Formula, Symmetry, System, Method, Result
monoclinic Ga4Au2Sr3, No. 12, "(001) slab, t_film = 16.9 Å", r2SCAN, mean distance to the closest neighbouring atom 2.810 Å; film thickness (nucleus to nucleus) 14.83 Å; closest atom–atom distance 2.453 Å
monoclinic ZrIn2F6, No. 12, "(010) slab, t_film = 3.9 Å", HSE06, mean distance to the closest neighbouring atom 2.148 Å; film thickness (nucleus to nucleus) 2.650 Å; closest atom–atom distance 2.005 Å
3R-tungsten disulphide, No. 160, "2D form, 4-layer slab", r2SCAN+D3(BJ), mean distance to the closest neighbouring atom 2.406 Å; vertical distance between the top and bottom atoms 21.76 Å; avg. interlayer spacing 6.212 Å
rhombohedral Sn4AuPd2, No. 166, "(0001) slab, t_film = 9.2 Å", r2SCAN, mean distance to the closest neighbouring atom 2.733 Å; film thickness (nucleus to nucleus) 7.345 Å; closest atom–atom distance 2.680 Å
monoclinic PdGeSe4, No. 10, "2D form, layer count 1", rVV10, mean distance to the closest neighbouring atom 2.557 Å; vertical distance between the top and bottom atoms 2.973 Å; cell parameter a 3.697 Å; lattice parameter b 6.390 Å
Pt, -, "(10-10) film, about 10 Å thick, with Ir for the outermost Pt", PBEsol, mean distance to the closest neighbouring atom 2.684 Å; vertical distance between the top and bottom atoms 6.958 Å; nearest-neighbour separation between a substitutional atom and the host film 2.684 Å
monoclinic TeSe5, No. 5, "(100) slab, t_film = 5.3 Å", PBEsol, mean distance to the closest neighbouring atom 2.554 Å; film thickness (nucleus to nucleus) 3.040 Å; closest atom–atom distance 2.434 Å
rhombohedral TaSSe, No. 160, "2D form, layer count 1", r2SCAN+D3(BJ), mean distance to the closest neighbouring atom 2.511 Å; vertical distance between the top and bottom atoms 3.208 Å; cell parameter a 3.393 Å
Ag7Cu2, P-1, "(100) surface, 19.2 Å film", PBEsol, mean distance to the closest neighbouring atom 2.686 Å; film thickness (nucleus to nucleus) 18.50 Å; closest atom–atom distance 2.599 Å
monoclinic potassium dichloroiodate(I) (KICl2), No. 15, "(001) slab, t_film = 4.3 Å", HSE06, mean distance to the closest neighbouring atom 2.689 Å; film thickness (nucleus to nucleus) 1.985 Å; closest atom–atom distance 2.555 Å
tetragonal Rh2LaP2, No. 139, "(100) slab, t_film = 6.2 Å", r2SCAN, mean distance to the closest neighbouring atom 2.503 Å; film thickness (nucleus to nucleus) 4.563 Å; closest atom–atom distance 2.285 Å
tetragonal Al4NiY2Si2, No. 139, "(101) slab, t_film = 8.0 Å", r2SCAN, mean distance to the closest neighbouring atom 2.572 Å; film thickness (nucleus to nucleus) 7.211 Å; closest atom–atom distance 2.382 Å